Computed values

Compound	Symmetry	System	Theory	Remark	Result
a-Al$_{2}$O$_{3}$ with an areal fluorine density of 7.2×10¹⁴ cm⁻²	-	ligand transfer F* + GeCl4 → Cl* + GeFCl3, which hands Cl to a top Al atom (originally bonded to 2 O and 2 F), 1.11 nm² cell	rev-vdW-DF2//r2SCAN+rVV10	not checked against measurements; one patch of a glass that a learned potential made; the surface is metastable, as it has a lower form	adsorption energy of the reactant in the initial state, negative when bound -0.50 eV; ΔE$_{rxn}$ (separated reactants → separated products) 0.36 eV; ΔE from separated reactants to adsorbed products, prior to desorption 0.08 eV; ΔE$_{des}$ of the gaseous product 0.29 eV
the reaction HCOOH* → CHOH* + O* on Ir(111) precovered with 1.9 acac per nm²	-	1.61 nm² cell, acac: acetylacetonate	r2SCAN+rVV10//rev-vdW-DF2	the same calculation in rev-vdW-DF2 missed its lab check on clean surfaces' barriers; the clean surface's cell may differ in width	transition-state energy relative to that on the clean surface, both referenced to the gas phase 0.03 eV
cyclo[C(CH$_{3}$)CH(SiI$_{2}$)CHCHCH] adsorbed on the mixed Sc/Si termination of ScSi(010), axes labelled c < a < b	-	-	rev-vdW-DF2	some starts fell apart, so it may be short-lived	shortest adsorbate-to-substrate C–Sc bond distance 2.46 Å; shortest adsorbate-to-substrate H–Sc bond distance 2.27 Å; shortest adsorbate-to-substrate I–Sc bond distance 2.97 Å; longest carbon-carbon bond length in the adsorbate 1.50 Å; adsorbate C–H bond length 1.17 Å; adsorbate C–Si bond length 1.98 Å
surface step AlH(CH$_{3}$)$_{2}$(ads) → AlH(CH$_{3}$)(ads) + CH$_{3}$(ads) on Al/Ni-terminated NiAl(110) with a preadsorbed CH$_{3}$ coverage of 7.5 nm⁻²	-	0.94 nm² cell	optB88-vdW//rev-vdW-DF2	this method puts whole depositions too far uphill; the layer rearranges into a lower form than its reference; an adsorbed state may be short-lived	energy change of the surface reaction, each species adsorbed on its own -0.29 eV
gaseous La(NH2)(NEtMe)2	-	name: amidobis(ethylmethylamido)lanthanum	binary-encounter-Bethe (BEB) theory on G0W0 levels//ωB97X-D3(BJ)	not checked against measurements	peak value of the total electron ionisation cross-section Q$_{ion}$ 33.7 Å²; electron impact energy at maximum σ$_{ion}$ 70 eV
hafnium zirconate	Pc	complex formed by Ti substituting for Hf and H in an interstitial position, polar orthorhombic phase, Hf and Zr in alternate (001) planes, charge 0, spin 1/2, about C1 symmetry, nucleus: O with 1 Ti at 2.08 Å, 2 Zr at 2.13 to 2.24 Å and 1 Hf at 2.21 Å, 2.08 Å from the atom with the most spin	hybrid DFT (HSE06)	-	isotropic ¹⁷O HFCC 2.74 MHz; uniaxial hyperfine constant b of the oxygen-17 nucleus (A∥ = a + 2b) -2.31 MHz; electric quadrupole interaction constant eQV_zz/h of O-17 -0.90 MHz; quadrupolar asymmetry parameter η$_{Q}$ 0.24; Voronoi spin population of the atom 0.017 electrons; p-orbital spin population in the atom's PAW sphere 0.002 electrons
c-boron nitride	-	Mo in an interstitial position, neutral	DFT (r2SCAN)	-	distance between Mo and its nearest B neighbour 1.89 Å; Mo–B stretching force constant for the nearest B atom 26.8 eV/Å²; 2nd to 3rd shortest Mo–B interatomic distance 1.92 Å; Mo–B stretching force constant for the 2nd to 3rd nearest B atoms 21.9 eV/Å²; interatomic distance r(Mo–B) to the 4th closest B atom 1.96 Å; Mo–B stretching force constant for the 4th nearest B atom 17.4 eV/Å²
reaction of water with Si(SiH$_{3}$)$_{3}$-Br (a cluster model for silicon previously etched with a halogen) that breaks the Si-Br bond in aqueous solution	-	4 further explicit waters, in pure water, associative path	r2SCAN-D4/SMD//B3LYP-D4	this method missed its lab check; rough, as its top isn't a saddle	ΔG‡(25 °C, largest rise from reactants or any earlier minimum) 37.9 kJ/mol; decadic logarithm of the Eyring–Polanyi rate per bond in s⁻¹ at 25 °C in neat water 6.2
CH$_{3}$CH(CH$_{3}$)OH* dissociation to CH$_{3}$C(CH$_{3}$)OH* and H* on Rh(111) with 1.9 preadsorbed methylcyclopentadienyl groups per nm²	-	1.57 nm² cell	r2SCAN+rVV10//rev-vdW-DF2	the same calculation in rev-vdW-DF2 missed its lab check on clean surfaces' barriers; the slab's lower magnetic state isn't used	activation energy (E$_{a}$) relative to the adsorbed reactant state 0.79 eV
a-InGaO (In:Ga = 1:5)	-	O atom (bonded to 3 Ga at 1.84 to 1.88 Å) (the higher in coupling of 2 such), defect-free, quenched sample 6	r2SCAN with semicore states	such values missed their lab check; a learned potential made the glass	electric quadrupole coupling constant C_Q of the O-17 nucleus 6.20 MHz
zinc-blende gallium(III) arsenide	-	complex formed by antisite Ga on the As sublattice and S substituting for As, charge 0, spin 1/2, about C1 symmetry, nucleus: Ga with 3 As at 2.44 to 2.48 Å and 1 Ga at 2.52 Å, 2.52 Å from the atom with the most spin	hybrid DFT (HSE06)	sensitive to the k-mesh; the isotropic part lacks core polarization	smallest-magnitude principal value of the ⁶⁹Ga hyperfine tensor 393 MHz; middle principal value of A(⁶⁹Ga) by magnitude 396 MHz; ⁶⁹Ga A-tensor eigenvalue of largest magnitude 588 MHz
TiN	Fm-3m	Sb migration by the vacancy mechanism, on N's site, paired with a vacancy of N	PBEsol on r2SCAN geometries	the same calculation in r2SCAN missed its lab check	E$_{a}$ for diffusion at constant c$_{v}$ 2.84 eV
hydroxylated α-cristobalite SiO$_{2}$(101) with 4.9 single silanols per nm²	-	reaction O-Ni(iPr-amd)* + H2O + H2O → O-Ni(OH)* + HiPr-amd + H2O (co-reactant's ligand exchange; following O-H* + Ni(iPr-amd)2 → O-Ni(iPr-amd)* + HiPr-amd; the grafted Ni is bonded to one O and one OH of the surface; iPr-amd = N,N'-diisopropylacetamidinato), 1.63 nm² cell	rev-vdW-DF2//r2SCAN+rVV10	r2SCAN+rVV10 missed its lab check on barriers; a higher saddle may lie on the way; a spin crossing wasn't calculated; the reference surface isn't in its lowest form; the reference surface relaxed to a lower form	surface reaction barrier from the adsorbed reactant, E$_{act}$ 1.27 eV; TS energy vs. separated reactants -0.37 eV; reverse activation energy from the adsorbed products 0.36 eV; energetic span δE, max(E$_{j}$ − E$_{i}$) with state j after state i, desorption included 2.64 eV
HfSiO$_{4}$ on (001)-oriented Si	-	Hf atom (bonded to 5 O at 1.93 to 2.77 Å and 1 Si at 2.79 Å; 1.6 Å from the defect's centre; 1.7 Å into the amorphous HfSiO4 from the interface) at an O vacancy (charge 0; 0.4 Å into the amorphous HfSiO4 from the interface) in a stack	r2SCAN ΔSCF on HSE06 geometries	atoms' shifts narrowly missed their lab check; one small model of the interface; the frozen core made Hf's shifts 21% too large in test molecules	Hf 4f binding energy shift with respect to the same atom without the defect -0.61 eV
a-GaZnO (Ga:Zn = 1:1)	-	Zn atom (bonded to 4 O; 3.87 Å from the defect) at interstitial H (charge -1; as a hydroxyl; nearest metals Zn at 2.3 Å, Zn at 2.4 Å, Ga at 2.6 Å, Zn at 2.9 Å and Ga at 2.9 Å)	DFT (r2SCAN)	not checked against measurements; a learned potential made the glass; metals trap two of the electrons; includes a lasting rearrangement of the glass; without the cell's charged background, about 0.2 eV higher per unit of positive charge; with the core hole its sign may differ	initial-state Zn 1s core-level binding energy shift relative to the Zn average in the defect-free film -0.49 eV; initial-state chemical shift of the Zn 1s XPS binding energy from the same atom's defect-free value -0.17 eV
reaction 2 Ni(CH2CHCH2)Cp(g) + 7 [Al(CH3)2Cl]2(g) + 17/2 H2(g) → Ni2Al3(s) + 2 Al(CH2CHCH2)(CH3)2(g) + 2 AlCp(g) + 7 Al(CH3)Cl2(g) + 17 CH4(g)	-	-	optB88-vdW//rev-vdW-DF2	this method missed its lab check, putting depositions too far uphill	ΔE$_{rxn}$ (electronic) -3.02 eV; ΔG at 200 °C with each gas at 1 bar -8.83 eV; ΔG at 300 °C with each gas at 1 bar -10.21 eV; ΔG at 400 °C with each gas at 1 bar -11.52 eV
HfO$_{2}$, tetragonal, S.G. P42/nmc, cation sites 3.12% Si and 3.12% Ce	-	stress-free, one quasi-random Hf30SiCeO64 cell	hybrid DFT (HSE06)	not checked against measurements; the tetragonal cell is distorted, and is tetragonal only on average	theoretical electronic band gap (counting any defect levels) 4.18 eV
hydroxylated monoclinic HfO2(-111), with 2.3 terminal OH and 2.3 bridging OH per nm²	-	O atom (in Cl2OV; bonded to V, and to Hf of the surface) of the adsorbed product of the step O-H* + VOCl3 → O-VOCl2* + HCl, coverage 0.76 per nm²	HSE06 ΔSCF on r2SCAN+rVV10 geometries	its lab check passed, but had no case like this; the product may have lower forms	BE(O 1s) relative to E$_{vac}$ of the surface prior to adsorption (single-line experimental calibration) 535.87 eV; O 1s binding energy shift relative to the substrate peak 0.67 eV
hydrogenated a-Si containing 10 atomic percent hydrogen (represented by H$_{12}$Si$_{108}$)	-	reaction Si-H + H2S → Si-SH + H2 of one molecule with one Si-H bond, at one 1.49 Å bond picked as typical, with the attacked Si bonded to 2 H and 2 Si, and the leaving H to 1 Si	r2SCAN on r2SCAN+rVV10 geometries	the same calculation in r2SCAN+rVV10 missed its lab check on reaction energies; a learned potential made the glass; some cells of the glass have a lower form	ΔE$_{rxn}$ (vs. free molecule + empty glass, by-product removed to the gas phase, negative = favourable) -0.28 eV
hexagonal gallium(III) nitride	-	complex formed by In substituting for Ga and Li substituting for Ga, charge 0, spin 1, about C1 symmetry, nucleus: Ga with 4 N at 1.92 to 1.94 Å, 1.94 Å from the atom with the most spin	hybrid DFT (HSE06)	the isotropic part lacks core polarization	A$_{iso}$(⁶⁹Ga) -53.0 MHz; ⁶⁹Ga anisotropic hyperfine parameter b (A∥ = a + 2b) 0.78 MHz
the gas-phase protolysis ScCp2Cl + HBr → ScCp2Br + HCl	-	-	collision-limit rate theory on ωB97M-V//ωB97X-D3(BJ)	this method missed its lab check on rates; no saddle was found, and the real rate may be far lower	common logarithm of an upper bound on the high-pressure-limit reaction probability per collision at 100 °C -0.2; common logarithm of an upper bound on the high-pressure-limit reaction probability per collision at 200 °C -0.2; common logarithm of an upper bound on the high-pressure-limit reaction probability per collision at 300 °C -0.3; common logarithm of an upper bound on the high-pressure-limit reaction probability per collision at 400 °C -0.3
cubic yttrium(III) oxide	Ia$\bar{3}$	complex formed by Zr substituting for Y and Zr substituting for Y, in its lowest form at each charge	hybrid DFT (HSE06)	not checked against measurements	lowest principal value of the force dipole tensor at defect charge q = 0 (positive when it dilates the crystal) -12.4 eV; median of the three elastic dipole tensor eigenvalues for the defect with charge 0 (positive when the crystal tends to expand) -7.0 eV; largest principal value of the elastic dipole tensor in charge state 0 (positive for lattice expansion) -6.1 eV
reaction HfCp2Cl2* → Hf(cyclo[CCHCHCHCH])CpCl2* + H* on Si-terminated HfSi(210) (axes b < c < a)	-	-	harmonic transition-state theory on optB88-vdW//rev-vdW-DF2	the same calculation in rev-vdW-DF2 missed its lab check on barriers	log10 of the forward rate constant in s⁻¹ at 200 °C 5.3; log10 of the forward rate constant in s⁻¹ at 300 °C 6.6; log10 of the forward rate constant in s⁻¹ at 400 °C 7.5; log10 of the reactive sticking probability at 300 °C 0.0
OH-terminated amorphous InGaZnO$_{4}$ (6.9 OH nm⁻²)	-	band of the Zn-C stretch of CH2 bonded to C and Zn (mixed with the Ga-O stretch of O bonded to Ga, In and Zn; one mode per cell) at the reacting site after the step O-H* + ZnEt2 → O-ZnEt* + C2H6, 1.2 nm² cell	r2SCAN+rVV10	such values missed their lab check in r2SCAN+rVV10; one small patch, and a learned potential made the glass; noisy force constants; the product may have lower forms	harmonic vibrational frequency 547 1/cm